Relaxed structures from a DFT study of CH3 adsorbed on Ir(211) precovered with 12.8 F per nm²

They can include metastable forms and reference structures, such as a clean host or a free molecule. Learned potentials proposed many of the starting structures, and made any amorphous part.

A slab (CF14H3Ir72), relaxed in rev-vdW-DF2 with the first 36 atoms held:
90
Lattice="10.5678 0 0 -2.1136 10.3543 0 0 0 25" pbc="T T F"
Ir 9.511 0.863 6
Ir 7.397 2.589 6
Ir 5.284 4.314 6
Ir 3.17 6.04 6
Ir 1.057 7.766 6
Ir -1.057 9.492 6
Ir 3.523 0 6.788
Ir 1.409 1.726 6.788
Ir -0.705 3.451 6.788
Ir 7.75 5.177 6.788
Ir 5.636 6.903 6.788
Ir 3.523 8.629 6.788
Ir 5.988 0.863 7.575
Ir 3.875 2.589 7.575
Ir 1.761 4.314 7.575
Ir -0.352 6.04 7.575
Ir 8.102 7.766 7.575
Ir 5.988 9.492 7.575
Ir 0 0 8.363
Ir 8.454 1.726 8.363
Ir 6.341 3.451 8.363
Ir 4.227 5.177 8.363
Ir 2.114 6.903 8.363
Ir 0 8.629 8.363
Ir 2.466 0.863 9.151
Ir 0.352 2.589 9.151
Ir 8.806 4.314 9.151
Ir 6.693 6.04 9.151
Ir 4.579 7.766 9.151
Ir 2.466 9.492 9.151
Ir 7.045 0 9.938
Ir 4.932 1.726 9.938
Ir 2.818 3.451 9.938
Ir 0.705 5.177 9.938
Ir -1.409 6.903 9.938
Ir 7.045 8.629 9.938
Ir 9.504 0.846 10.695
Ir 7.39 2.586 10.677
Ir 5.259 4.31 10.714
Ir 3.152 6.02 10.738
Ir 1.05 7.75 10.724
Ir -1.057 9.467 10.705
Ir 1.388 1.709 11.506
Ir 9.853 3.418 11.5
Ir 7.732 5.151 11.499
Ir 5.63 6.895 11.519
Ir 3.529 8.622 11.508
Ir 1.39 10.34 11.506
Ir 5.98 0.879 12.287
Ir 3.854 2.594 12.33
Ir -0.329 6.002 12.304
Ir 8.102 7.741 12.308
Ir 1.74 4.309 12.38
Ir 6.012 9.499 12.36
Ir 8.438 1.713 13.002
Ir 6.324 3.445 13.023
Ir 8.455 10.33 13.036
Ir 4.271 5.231 13.063
Ir 2.174 6.972 13.061
Ir 0.034 8.661 13.055
Ir 2.436 0.869 13.794
Ir 0.31 2.546 13.812
Ir 8.752 4.24 13.848
Ir 6.728 6.023 13.806
Ir 4.64 7.825 13.81
Ir 2.5 9.538 13.78
Ir 9.101 6.773 14.542
Ir 7.028 0.179 14.568
Ir 4.963 1.774 14.555
Ir 2.751 3.317 14.623
Ir 7.223 8.61 14.622
Ir 0.521 5.028 14.65
F 3.966 4.947 15.107
F 1.853 6.6 15.075
F -0.209 8.325 15.111
F 2.129 0.434 15.639
F -0.037 1.947 15.622
F 2.235 9.204 15.649
F 6.339 5.673 15.663
F 4.378 7.555 15.689
H 7.069 3.52 15.845
C 8.159 3.595 15.787
F 6.492 10.187 15.816
H 8.653 2.642 16.001
F 6.141 0.978 16.226
F 3.927 2.507 16.195
F 1.61 4.109 16.193
F -0.57 5.918 16.247
F 7.7 8.013 16.398
H 8.51 4.381 16.468

A slab (CF14H3Ir72), relaxed in rev-vdW-DF2 with the first 36 atoms held:
90
Lattice="10.5678 0 0 -2.1136 10.3543 0 0 0 25" pbc="T T F"
Ir 9.511 0.863 6
Ir 7.397 2.589 6
Ir 5.284 4.314 6
Ir 3.17 6.04 6
Ir 1.057 7.766 6
Ir -1.057 9.492 6
Ir 3.523 0 6.788
Ir 1.409 1.726 6.788
Ir -0.705 3.451 6.788
Ir 7.75 5.177 6.788
Ir 5.636 6.903 6.788
Ir 3.523 8.629 6.788
Ir 5.988 0.863 7.575
Ir 3.875 2.589 7.575
Ir 1.761 4.314 7.575
Ir -0.352 6.04 7.575
Ir 8.102 7.766 7.575
Ir 5.988 9.492 7.575
Ir 0 0 8.363
Ir 8.454 1.726 8.363
Ir 6.341 3.451 8.363
Ir 4.227 5.177 8.363
Ir 2.114 6.903 8.363
Ir 0 8.629 8.363
Ir 2.466 0.863 9.151
Ir 0.352 2.589 9.151
Ir 8.806 4.314 9.151
Ir 6.693 6.04 9.151
Ir 4.579 7.766 9.151
Ir 2.466 9.492 9.151
Ir 7.045 0 9.938
Ir 4.932 1.726 9.938
Ir 2.818 3.451 9.938
Ir 0.705 5.177 9.938
Ir -1.409 6.903 9.938
Ir 7.045 8.629 9.938
Ir 9.508 0.851 10.672
Ir 7.381 2.581 10.687
Ir 5.258 4.308 10.707
Ir 3.154 6.023 10.732
Ir 1.048 7.747 10.731
Ir -1.056 9.466 10.708
Ir 1.389 1.704 11.503
Ir 9.835 3.432 11.499
Ir 7.735 5.154 11.505
Ir 5.631 6.879 11.512
Ir 3.514 8.631 11.51
Ir 1.404 10.346 11.516
Ir 3.867 2.581 12.305
Ir 1.702 4.332 12.327
Ir -0.377 6.037 12.301
Ir 6.002 9.481 12.28
Ir 5.989 0.887 12.363
Ir 8.113 7.752 12.352
Ir 8.443 1.704 12.98
Ir 6.319 3.447 13.037
Ir 8.448 10.332 13.013
Ir 4.261 5.218 13.058
Ir 2.165 6.971 13.065
Ir 0.045 8.678 13.055
Ir 2.448 0.882 13.804
Ir 0.294 2.532 13.797
Ir 8.79 4.26 13.809
Ir 6.722 6.008 13.805
Ir 4.621 7.81 13.784
Ir 2.505 9.556 13.814
Ir 7.245 0.03 14.566
Ir 4.873 1.88 14.634
Ir 2.684 3.349 14.562
Ir 9.098 6.767 14.611
Ir 7.075 8.695 14.577
Ir 0.617 4.955 14.694
F 3.977 4.889 15.121
F 1.879 6.58 15.101
F -0.156 8.314 15.1
F 2.074 0.459 15.648
F -0.21 1.877 15.566
F 8.348 3.738 15.616
F 6.646 1.559 15.75
F 6.372 5.607 15.653
F 4.353 7.474 15.656
F 2.283 9.233 15.69
F 8.06 7.826 16.149
F -0.544 5.857 16.231
F 6.07 9.645 16.231
H 2.152 3.04 16.416
C 1.523 4.013 16.389
F 4.291 2.002 16.462
H 0.614 3.629 16.876
H 2.064 4.798 16.931

A slab (CF14H3Ir72), relaxed in rev-vdW-DF2 with the first 36 atoms held:
90
Lattice="10.5678 0 0 -2.1136 10.3543 0 0 0 25" pbc="T T F"
Ir 9.511 0.863 6
Ir 7.397 2.589 6
Ir 5.284 4.314 6
Ir 3.17 6.04 6
Ir 1.057 7.766 6
Ir -1.057 9.492 6
Ir 3.523 0 6.788
Ir 1.409 1.726 6.788
Ir -0.705 3.451 6.788
Ir 7.75 5.177 6.788
Ir 5.636 6.903 6.788
Ir 3.523 8.629 6.788
Ir 5.988 0.863 7.575
Ir 3.875 2.589 7.575
Ir 1.761 4.314 7.575
Ir -0.352 6.04 7.575
Ir 8.102 7.766 7.575
Ir 5.988 9.492 7.575
Ir 0 0 8.363
Ir 8.454 1.726 8.363
Ir 6.341 3.451 8.363
Ir 4.227 5.177 8.363
Ir 2.114 6.903 8.363
Ir 0 8.629 8.363
Ir 2.466 0.863 9.151
Ir 0.352 2.589 9.151
Ir 8.806 4.314 9.151
Ir 6.693 6.04 9.151
Ir 4.579 7.766 9.151
Ir 2.466 9.492 9.151
Ir 7.045 0 9.938
Ir 4.932 1.726 9.938
Ir 2.818 3.451 9.938
Ir 0.705 5.177 9.938
Ir -1.409 6.903 9.938
Ir 7.045 8.629 9.938
Ir 9.497 0.854 10.692
Ir 7.376 2.59 10.71
Ir 5.264 4.297 10.737
Ir 3.156 6.016 10.735
Ir 1.058 7.738 10.71
Ir -1.061 9.479 10.677
Ir 1.389 1.703 11.504
Ir 9.857 3.423 11.498
Ir 7.742 5.159 11.504
Ir 5.63 6.903 11.507
Ir 3.513 8.62 11.511
Ir 1.389 10.331 11.5
Ir 5.971 0.866 12.307
Ir 3.846 2.584 12.349
Ir -0.342 6.028 12.337
Ir 8.124 7.757 12.294
Ir 5.994 9.512 12.347
Ir 1.755 4.288 12.358
Ir 8.436 1.732 13.039
Ir -0.004 8.609 13.021
Ir 8.443 10.335 12.998
Ir 6.386 3.503 13.062
Ir 4.285 5.247 13.065
Ir 2.158 6.951 13.059
Ir 2.421 0.807 13.797
Ir 0.318 2.537 13.809
Ir 6.742 6.083 13.788
Ir 4.622 7.831 13.8
Ir 2.444 9.509 13.794
Ir 8.83 4.274 13.853
Ir 7.017 0.127 14.586
Ir 4.832 1.613 14.591
Ir 2.696 3.272 14.637
Ir 0.622 5.074 14.612
Ir -1.372 6.957 14.578
Ir 7.206 8.678 14.574
F 6.029 3.235 15.118
F 3.975 4.875 15.086
F 1.973 6.593 15.096
F 1.982 0.214 15.582
F -0.064 1.91 15.601
F 2.103 9.078 15.635
F 6.395 5.822 15.669
F 4.399 7.569 15.688
C 8.556 3.802 15.907
F 6.462 10.079 15.907
H 8.202 2.767 15.96
F 3.711 2.334 16.221
F 1.569 4.118 16.22
F -0.36 6.189 16.191
F 8.181 7.931 16.215
F 6.074 0.708 16.265
H 7.8 4.506 16.275
H 9.498 3.889 16.457

A slab (CF14H3Ir72), relaxed in rev-vdW-DF2 with the first 36 atoms held:
90
Lattice="10.5678 0 0 -2.1136 10.3543 0 0 0 25" pbc="T T F"
Ir 9.511 0.863 6
Ir 7.397 2.589 6
Ir 5.284 4.314 6
Ir 3.17 6.04 6
Ir 1.057 7.766 6
Ir -1.057 9.492 6
Ir 3.523 0 6.788
Ir 1.409 1.726 6.788
Ir -0.705 3.451 6.788
Ir 7.75 5.177 6.788
Ir 5.636 6.903 6.788
Ir 3.523 8.629 6.788
Ir 5.988 0.863 7.575
Ir 3.875 2.589 7.575
Ir 1.761 4.314 7.575
Ir -0.352 6.04 7.575
Ir 8.102 7.766 7.575
Ir 5.988 9.492 7.575
Ir 0 0 8.363
Ir 8.454 1.726 8.363
Ir 6.341 3.451 8.363
Ir 4.227 5.177 8.363
Ir 2.114 6.903 8.363
Ir 0 8.629 8.363
Ir 2.466 0.863 9.151
Ir 0.352 2.589 9.151
Ir 8.806 4.314 9.151
Ir 6.693 6.04 9.151
Ir 4.579 7.766 9.151
Ir 2.466 9.492 9.151
Ir 7.045 0 9.938
Ir 4.932 1.726 9.938
Ir 2.818 3.451 9.938
Ir 0.705 5.177 9.938
Ir -1.409 6.903 9.938
Ir 7.045 8.629 9.938
Ir 9.498 0.844 10.732
Ir 7.396 2.562 10.707
Ir 5.28 4.297 10.687
Ir 3.159 6.034 10.672
Ir 1.032 7.762 10.708
Ir -1.073 9.479 10.731
Ir 1.413 1.718 11.51
Ir 9.841 3.441 11.511
Ir 7.729 5.158 11.505
Ir 5.623 6.871 11.499
Ir 3.506 8.605 11.503
Ir 1.401 10.348 11.517
Ir 5.982 0.854 12.305
Ir 1.748 4.326 12.28
Ir 8.104 7.741 12.301
Ir 6.018 9.438 12.327
Ir 3.898 2.594 12.364
Ir -0.369 6.048 12.352
Ir 6.34 3.429 13.037
Ir 4.208 5.163 12.981
Ir 2.092 6.893 13.013
Ir 0.056 0.064 13.065
Ir 8.487 1.767 13.057
Ir 0.039 8.682 13.056
Ir 2.521 0.915 13.814
Ir 0.387 2.638 13.784
Ir 8.77 4.336 13.805
Ir 6.644 6.013 13.809
Ir 4.536 7.698 13.796
Ir 2.488 9.478 13.804
Ir 5.096 1.701 14.633
Ir 2.807 3.653 14.566
Ir 0.763 5.22 14.575
Ir 9.039 6.816 14.612
Ir 4.858 10.203 14.562
Ir 6.845 8.499 14.695
F 8.221 1.423 15.12
F -0.276 8.413 15.1
F 8.184 10.061 15.101
F 6.22 5.476 15.615
F 3.997 7.075 15.566
F 2.149 9.028 15.648
F 2.251 0.634 15.691
F 0.111 2.308 15.656
F 8.445 3.913 15.652
F 4.423 3.372 15.752
F -0.287 6.007 16.15
F 1.895 4.426 16.231
F 7.962 7.541 16.231
C 5.742 9.2 16.387
H 4.66 9.618 16.413
F 5.336 1.157 16.463
H 5.547 8.234 16.878
H 6.401 9.889 16.929

A slab (CF14H3Ir72), relaxed in rev-vdW-DF2 with the first 36 atoms held:
90
Lattice="10.5678 0 0 -2.1136 10.3543 0 0 0 25" pbc="T T F"
Ir 9.511 0.863 6
Ir 7.397 2.589 6
Ir 5.284 4.314 6
Ir 3.17 6.04 6
Ir 1.057 7.766 6
Ir -1.057 9.492 6
Ir 3.523 0 6.788
Ir 1.409 1.726 6.788
Ir -0.705 3.451 6.788
Ir 7.75 5.177 6.788
Ir 5.636 6.903 6.788
Ir 3.523 8.629 6.788
Ir 5.988 0.863 7.575
Ir 3.875 2.589 7.575
Ir 1.761 4.314 7.575
Ir -0.352 6.04 7.575
Ir 8.102 7.766 7.575
Ir 5.988 9.492 7.575
Ir 0 0 8.363
Ir 8.454 1.726 8.363
Ir 6.341 3.451 8.363
Ir 4.227 5.177 8.363
Ir 2.114 6.903 8.363
Ir 0 8.629 8.363
Ir 2.466 0.863 9.151
Ir 0.352 2.589 9.151
Ir 8.806 4.314 9.151
Ir 6.693 6.04 9.151
Ir 4.579 7.766 9.151
Ir 2.466 9.492 9.151
Ir 7.045 0 9.938
Ir 4.932 1.726 9.938
Ir 2.818 3.451 9.938
Ir 0.705 5.177 9.938
Ir -1.409 6.903 9.938
Ir 7.045 8.629 9.938
Ir 9.497 0.839 10.736
Ir 7.4 2.563 10.706
Ir 5.277 4.302 10.683
Ir 3.161 6.033 10.678
Ir 1.034 7.758 10.713
Ir -1.078 9.472 10.733
Ir 1.413 1.72 11.506
Ir 9.849 3.441 11.513
Ir 7.728 5.157 11.505
Ir 5.623 6.877 11.504
Ir 3.503 8.597 11.506
Ir 1.405 10.335 11.509
Ir 5.998 0.838 12.311
Ir 3.91 2.583 12.315
Ir 1.751 4.331 12.306
Ir -0.381 6.059 12.307
Ir 5.991 9.46 12.349
Ir 8.078 7.761 12.363
Ir 6.344 3.435 13.023
Ir 4.218 5.158 12.993
Ir 2.089 6.881 13.028
Ir 0.061 0.071 13.064
Ir 8.496 1.769 13.056
Ir 0.042 8.675 13.053
Ir 2.524 0.907 13.8
Ir 0.398 2.639 13.794
Ir 8.796 4.335 13.802
Ir 6.657 5.995 13.807
Ir 4.537 7.703 13.806
Ir 2.491 9.477 13.8
Ir 5.033 1.736 14.583
Ir 2.853 3.568 14.564
Ir 0.835 5.191 14.647
Ir 9.079 6.8 14.602
Ir 6.897 8.475 14.639
Ir 4.849 10.225 14.599
F 8.248 1.428 15.108
F -0.273 8.423 15.1
F 8.202 10.055 15.087
F 6.233 5.456 15.608
F 4.061 7.127 15.597
F 2.136 9.032 15.639
F 2.299 0.648 15.699
F 0.099 2.26 15.663
F 8.486 3.924 15.657
F 4.538 3.299 15.846
F 5.787 0.901 16.248
F -0.296 6.046 16.166
F 7.947 7.554 16.209
F 5.777 9.291 16.233
C 1.821 4.432 16.389
H 2.285 3.398 16.515
H 2.457 5.205 16.838
H 0.882 4.239 16.937

A slab (F14Ir72), relaxed in rev-vdW-DF2 with the first 36 atoms held:
86
Lattice="10.5678 0 0 -2.1136 10.3543 0 0 0 25" pbc="T T F"
Ir 9.511 0.863 6
Ir 7.397 2.589 6
Ir 5.284 4.314 6
Ir 3.17 6.04 6
Ir 1.057 7.766 6
Ir -1.057 9.492 6
Ir 3.523 0 6.788
Ir 1.409 1.726 6.788
Ir -0.705 3.451 6.788
Ir 7.75 5.177 6.788
Ir 5.636 6.903 6.788
Ir 3.523 8.629 6.788
Ir 5.988 0.863 7.575
Ir 3.875 2.589 7.575
Ir 1.761 4.314 7.575
Ir -0.352 6.04 7.575
Ir 8.102 7.766 7.575
Ir 5.988 9.492 7.575
Ir 0 0 8.363
Ir 8.454 1.726 8.363
Ir 6.341 3.451 8.363
Ir 4.227 5.177 8.363
Ir 2.114 6.903 8.363
Ir 0 8.629 8.363
Ir 2.466 0.863 9.151
Ir 0.352 2.589 9.151
Ir 8.806 4.314 9.151
Ir 6.693 6.04 9.151
Ir 4.579 7.766 9.151
Ir 2.466 9.492 9.151
Ir 7.045 0 9.938
Ir 4.932 1.726 9.938
Ir 2.818 3.451 9.938
Ir 0.705 5.177 9.938
Ir -1.409 6.903 9.938
Ir 7.045 8.629 9.938
Ir 9.507 0.851 10.677
Ir 7.387 2.58 10.687
Ir 5.258 4.313 10.704
Ir 3.151 6.024 10.729
Ir 1.047 7.745 10.729
Ir -1.058 9.467 10.714
Ir 1.387 1.706 11.503
Ir 9.843 3.43 11.503
Ir 7.729 5.155 11.505
Ir 5.631 6.88 11.515
Ir 3.511 8.623 11.509
Ir 1.399 10.341 11.512
Ir 3.872 2.575 12.27
Ir 1.732 4.309 12.335
Ir -0.378 6.026 12.302
Ir 6 9.489 12.294
Ir 6.001 0.883 12.358
Ir 8.108 7.761 12.366
Ir 8.447 1.707 12.996
Ir 6.319 3.45 13.026
Ir 8.446 10.342 13.021
Ir 4.257 5.222 13.066
Ir 2.166 6.965 13.072
Ir 0.044 8.676 13.056
Ir 2.443 0.897 13.798
Ir 0.324 2.566 13.822
Ir 8.789 4.263 13.807
Ir 6.717 6.011 13.807
Ir 4.617 7.809 13.787
Ir 2.502 9.553 13.804
Ir 7.212 0.063 14.587
Ir 4.882 1.844 14.576
Ir 2.699 3.377 14.572
Ir 0.611 5.017 14.598
Ir 9.106 6.75 14.621
Ir 7.065 8.723 14.595
F 3.908 4.948 15.14
F 1.88 6.572 15.12
F -0.157 8.304 15.1
F 2.096 0.449 15.635
F -0.123 2.002 15.62
F 8.319 3.71 15.594
F 6.359 5.607 15.65
F 4.368 7.512 15.666
F 2.287 9.271 15.691
F 6.405 1.409 15.932
F 8.053 7.82 16.143
F 3.787 2.51 16.2
F -0.464 5.751 16.218
F 6.114 9.697 16.224
